DFT results

compound	symmetry	case	measured	functional	remark	heat of formation [eV per atom]
Ti$_3$HfCN$_3$	Amm2	-	-	DFT (PBEsol)	-	-1.66
HfTaCN	R$\bar{3}$m	-	-	PET-MAD-S 1.6 (machine-learned potential)	-	-1.23
Zr$_2$Sn$_2$S$_7$Se	Pm	two-dimensional structure, layer number N = 1	-	vdW-DF2	-	-0.95
ZrTi$_4$Ir	C2/m	-	-	DFT (r2SCAN)	-	-0.39
Ag3AuGeSb3	P4/mmm	-	-	DFT (PBEsol)	-	0.17
Nb$_3$Ag$_2$	I4/mmm	-	-	PET-MAD-S 1.6 (machine-learned potential)	-	0.12
Sc$_5$Pt$_4$Zn	P4/mmm	-	-	PET-OMat-S (machine-learned potential)	-	-1.06
NpO2	Fm-3m	-	formation enthalpy = -256.7 kcal/mol (298 K, oxygen bomb calorimetry)	MACE-MPA-0 (machine-learned potential)	-	-3.32
Mo3SiGe5	C2	-	-	DFT (r2SCAN)	-	-0.10
Ni$_2$Al	Pnma	-	-	r2SCAN+rVV10	doubtful: it includes the strain energy of another functional's geometry	-0.51
Co$_3$Ir$_3$Cu$_2$Al$_6$	Pm	-	-	hybrid DFT (HSE06)	doubtful: it includes the strain energy of another functional's geometry	-0.24
Y$_3$PSb$_2$	I4/mmm	-	-	MACE-MPA-0 (machine-learned potential)	-	-1.26
Nb$_2$Ti$_3$C$_5$	C2/m	-	-	PET-OMAD-S (machine-learned potential)	-	-0.85
Zr$_2$CrZn	P4/mmm	-	-	DFT (r2SCAN)	doubtful: a missing or small moment may come from starting with too little spin, or none	0.01
Sc5Co2	C2/c	-	-	BEEF-vdW	doubtful: it includes the strain energy of another functional's geometry	-0.23
Y3ScAl2N6	C2/m	-	-	DFT (r2SCAN)	-	-1.58
Nb$_2$CuAl$_3$	P6$_3$/mmc	-	-	OFR2	doubtful: it includes the strain energy of another functional's geometry	-0.44
TaNi$_3$	R$\bar{3}$m	-	-	DFT (r2SCAN)	-	-0.30
IrRhZnGa	F$\bar{4}$3m	-	-	DFT (r2SCAN)	-	-0.54
SrMoF$_6$	I4/m	-	-	DFT (PBEsol)	-	-2.99
RbCl$_2$F	P4/mmm	-	-	vdW-DF3-opt1	doubtful: it includes the strain energy of another functional's geometry	-1.55
TaIrGe	P-43m	-	-	DFT (PBEsol)	-	-0.31
Al$_5$As$_3$Se$_3$	Pmm2	-	-	LAK	-	-0.75
Cu4AlGa3Se2Te6	P1	-	-	N12	doubtful: it includes the strain energy of another functional's geometry	-0.27